First-principles data

| Formula | Space group | System | Theory | Remark | Result |
|---|---|---|---|---|---|
| orthorhombic Hf$_2$Ti$_7$ | Amm2, #38 | +2% uniaxial strain along [100] | LDA | - | density of states N(E) averaged over approximately E$_F$ ± 0.2 eV 0.957 states/eV per atom; strain energy per atom 4.102 meV atom⁻¹; uniaxial stress σ (positive in tension) 4.375 GPa |
| Si5C3Ge2 | R3m | - | LDA | - | density of states N(E) averaged over approximately E$_F$ ± 0.2 eV 0.180 states/eV per atom |
| trigonal Au$_2$InPdSn | P3m1, #156 | - | MS2 | - | density of states N(E) averaged over approximately E$_F$ ± 0.2 eV 0.315 states/eV per atom |
| PbSi3 | P2/m | - | PBEsol | - | density of states N(E) averaged over approximately E$_F$ ± 0.2 eV 0.117 states/eV per atom |
| hexagonal InNTiZr | P$\bar{6}$m2, #187 | -2.25% biaxial strain in the (0001) plane | PBE | - | density of states N(E) averaged over approximately E$_F$ ± 0.2 eV 0.453 states/eV per atom; strain energy per atom 13.34 meV atom⁻¹; average in-plane stress (tensile positive) -6.374 GPa |
| monoclinic Ag$_2$GePbS$_4$ | C2/m, #12 | - | r²SCAN | - | density of states N(E) averaged over approximately E$_F$ ± 0.2 eV 0.288 states/eV per atom |
| tetragonal InSi | I$\bar{4}$m2, #119 | at 0.5 GPa | PW91 | - | density of states N(E) averaged over approximately E$_F$ ± 0.2 eV 0.519 states/eV per atom; average band velocity magnitude at E$_F$ 9.963 10⁵ m/s |
| D022 Pd$_3$V | I4/mmm, #139 | - | PW91 | - | density of states N(E) averaged over approximately E$_F$ ± 0.2 eV 0.816 states/eV per atom; average band velocity magnitude at E$_F$ 2.977 10⁵ m/s; spin polarization near E$_F$ 29.21 %; maximum local spin moment 0.505 μ_B |
| cubic CoCu$_3$ | Fm$\bar{3}$m, #225 | - | PBE | not the ground state | density of states N(E) averaged over approximately E$_F$ ± 0.2 eV 1.438 states/eV per atom; average band velocity magnitude at E$_F$ 1.860 10⁵ m/s; spin polarization near E$_F$ -76.12 %; c$_{11}$ 141.7 GPa; c$_{12}$ 142.3 GPa; c$_{44}$ 104.1 GPa |
| monoclinic PdPtSe$_4$ | P2/m, #10 | on the lattice of PtPdTe4 | rev-vdW-DF2 | - | density of states N(E) averaged over approximately E$_F$ ± 0.2 eV 0.365 states/eV per atom |
| orthorhombic AgLiP$_2$Y | Pmmm, #47 | +1% uniaxial strain along [010] | optB88-vdW | - | density of states N(E) averaged over approximately E$_F$ ± 0.2 eV 0.361 states/eV per atom |
| rhombohedral NbSSe | R3m, #160 | - | PBE | - | density of states N(E) averaged over approximately E$_F$ ± 0.2 eV 0.886 states/eV per atom; average band velocity magnitude at E$_F$ 2.315 10⁵ m/s |